GeTe, sheet | LAK | ionization energy 3.76 eV